SevenNet-l3i5 (machine-learned potential) predicts that ordered Cd0.25Mg0.5Zn0.25S (P3m1) has an elastic constant C44 of 16.51 GPa, a ν (Hill average) of 0.349, a longitudinal acoustic velocity (polycrystalline average) of 5.104 km/s, an aggregate shear-wave velocity V_S of 2.456 km/s and a θ_D from the mean sound velocity of 288.6 K.
PET-OMat-S (machine-learned potential) predicts that Ti2Ir3Ni2Al3 (P4mm) has an elastic constant C44 of 88.05 GPa, a ν (Hill average) of 0.316, a longitudinal acoustic velocity (polycrystalline average) of 5.353 km/s, an aggregate shear-wave velocity V_S of 2.777 km/s and a θ_D from the mean sound velocity of 387.3 K.
PET-OMat-S (machine-learned potential) gives Ti3Te2Se (R32) (on the lattice of Zr3Te2Se) an elastic constant C44 of 46.85 GPa, a ν (Hill average) of 0.152, a longitudinal acoustic velocity (polycrystalline average) of 4.158 km/s, an aggregate shear-wave velocity V_S of 2.663 km/s and a θ_D from the mean sound velocity of 306.4 K.
PET-OMat-S (machine-learned potential) gives Sc4NiPt2Au (R-3m) an elastic constant C44 of 35.38 GPa, a ν (Hill average) of 0.354, a longitudinal acoustic velocity (polycrystalline average) of 4.176 km/s, an aggregate shear-wave velocity V_S of 1.984 km/s and a θ_D from the mean sound velocity of 253.6 K.
BEEF-vdW gives Co7Ni (Fm-3m) an elastic constant C44 of 142.7 GPa, a maximum local spin moment of 1.691 μ_B, a ν (Hill average) of 0.310, a longitudinal acoustic velocity (polycrystalline average) of 6.004 km/s, an aggregate shear-wave velocity V_S of 3.153 km/s and a θ_D from the mean sound velocity of 471.9 K.
PET-OMat-S (machine-learned potential) predicts that magnesium germanium diarsenide (P-4m2) has an elastic constant C44 of 30.39 GPa, a ν (Hill average) of 0.298, a longitudinal acoustic velocity (polycrystalline average) of 4.494 km/s, an aggregate shear-wave velocity V_S of 2.412 km/s and a θ_D from the mean sound velocity of 272.0 K.
SevenNet-l3i5 (machine-learned potential) gives ZrSiS4 (I41/a) an elastic constant C44 of 20.15 GPa, a ν (Hill average) of 0.340, a longitudinal acoustic velocity (polycrystalline average) of 5.987 km/s, an aggregate shear-wave velocity V_S of 2.946 km/s and a θ_D from the mean sound velocity of 367.2 K.
r2SCAN+D3(BJ) gives GeGaBiSe (P3m1) (on the lattice of GeGaSbSe) an elastic constant C44 of 11.45 GPa and a ν (Hill average) of 0.275.
PET-OMAD-S (machine-learned potential) gives In3N2Sb (P31m) an elastic constant C44 of 23.59 GPa, a ν (Hill average) of 0.331, a longitudinal acoustic velocity (polycrystalline average) of 4.281 km/s, an aggregate shear-wave velocity V_S of 2.152 km/s and a θ_D from the mean sound velocity of 262.0 K.
PET-OMat-S (machine-learned potential) gives Sc4RhCo2Cd (R-3m) an elastic constant C44 of 43.14 GPa, a ν (Hill average) of 0.334, a longitudinal acoustic velocity (polycrystalline average) of 4.938 km/s, an aggregate shear-wave velocity V_S of 2.467 km/s and a θ_D from the mean sound velocity of 318.1 K.
SevenNet-l3i5 (machine-learned potential) predicts that ordered BaSn0.5Ge0.5O3 (P4/mmm) has an elastic constant C44 of 105.1 GPa, a ν (Hill average) of 0.222, a longitudinal acoustic velocity (polycrystalline average) of 6.274 km/s, an aggregate shear-wave velocity V_S of 3.748 km/s and a θ_D from the mean sound velocity of 516.1 K.
PET-OMat-S (machine-learned potential) predicts that Ta4Cu5 (I4/mmm) has an elastic constant C44 of 84.65 GPa, a ν (Hill average) of 0.367, a longitudinal acoustic velocity (polycrystalline average) of 4.098 km/s, an aggregate shear-wave velocity V_S of 1.879 km/s and a θ_D from the mean sound velocity of 255.4 K.
PET-OMat-S (machine-learned potential) gives ordered In0.5Ga2.5BAs4 (R3m) an elastic constant C44 of 35.54 GPa, a ν (Hill average) of 0.257, a calculated Vickers hardness (empirical relation) of 5.767 GPa, a longitudinal acoustic velocity (polycrystalline average) of 4.769 km/s, an aggregate shear-wave velocity V_S of 2.729 km/s and a θ_D from the mean sound velocity of 322.4 K.
PET-MAD-S 1.6 (machine-learned potential) predicts that Y2ScInAs4 (I-4m2) has an elastic constant C44 of 27.87 GPa, a ν (Hill average) of 0.279, a longitudinal acoustic velocity (polycrystalline average) of 4.710 km/s, an aggregate shear-wave velocity V_S of 2.609 km/s and a θ_D from the mean sound velocity of 301.9 K.
PET-OMat-S (machine-learned potential) predicts that ordered Ni2CuIn0.5Ga0.5 (I4/mmm) has an elastic constant C44 of 96.72 GPa, a ν (Hill average) of 0.308, a longitudinal acoustic velocity (polycrystalline average) of 5.215 km/s, an aggregate shear-wave velocity V_S of 2.746 km/s and a θ_D from the mean sound velocity of 393.6 K.
r2SCAN predicts that LiHfPd2 (Fm-3m) has an elastic constant C44 of 32.90 GPa and a ν (Hill average) of 0.441.
BEEF-vdW gives ScPdLiAl (I-4m2) an elastic constant C44 of 59.97 GPa, a ν (Hill average) of 0.288, a longitudinal acoustic velocity (polycrystalline average) of 5.568 km/s, an aggregate shear-wave velocity V_S of 3.040 km/s and a θ_D from the mean sound velocity of 397.9 K.
MACE-MPA-0 (machine-learned potential) predicts that MgLi2GeS4 (I-42m) (cell parameters taken from MgLi2SnS4) has an elastic constant C44 of 22.54 GPa, a ν (Hill average) of 0.227, a longitudinal acoustic velocity (polycrystalline average) of 4.959 km/s, an aggregate shear-wave velocity V_S of 2.947 km/s and a θ_D from the mean sound velocity of 344.0 K.
PBEsol predicts that VFe2 (Fd-3m) (remark: doubtful) has an elastic constant C44 of 137.9 GPa, a maximum local spin moment of 0.916 μ_B, a ν (Hill average) of 0.267, a longitudinal acoustic velocity (polycrystalline average) of 6.954 km/s, an aggregate shear-wave velocity V_S of 3.921 km/s and a θ_D from the mean sound velocity of 580.1 K.
LDA gives Pb5CdSe3S3 (P4/mmm) an elastic constant C44 of 18.71 GPa, a ν (Hill average) of 0.275, a longitudinal acoustic velocity (polycrystalline average) of 3.605 km/s, an aggregate shear-wave velocity V_S of 2.008 km/s and a θ_D from the mean sound velocity of 227.7 K.
MACE-MPA-0 (machine-learned potential) predicts that CeYCu4In2 (P4/mmm) has an elastic constant C44 of 41.55 GPa, a ν (Hill average) of 0.302, a longitudinal acoustic velocity (polycrystalline average) of 4.214 km/s, an aggregate shear-wave velocity V_S of 2.243 km/s and a θ_D from the mean sound velocity of 279.0 K.
PET-OMat-S (machine-learned potential) gives Hf5Au3 (P4/mmm) an elastic constant C44 of 67.99 GPa, a ν (Hill average) of 0.344, a longitudinal acoustic velocity (polycrystalline average) of 3.527 km/s, an aggregate shear-wave velocity V_S of 1.721 km/s and a θ_D from the mean sound velocity of 211.1 K.
SevenNet-l3i5 (machine-learned potential) predicts that Cd5Hg2Se7 (R3m) has an elastic constant C44 of 11.54 GPa, a ν (Hill average) of 0.363, a longitudinal acoustic velocity (polycrystalline average) of 3.228 km/s, an aggregate shear-wave velocity V_S of 1.495 km/s and a θ_D from the mean sound velocity of 161.0 K.
SevenNet-l3i5 (machine-learned potential) predicts that ZnIrH6 (R-3) (remark: doubtful: it relaxed to a cell whose proportions differ from the given one's by over 8%) has an elastic constant C44 of 14.86 GPa, a ν (Hill average) of 0.260, a longitudinal acoustic velocity (polycrystalline average) of 3.084 km/s, an aggregate shear-wave velocity V_S of 1.756 km/s and a θ_D from the mean sound velocity of 267.0 K.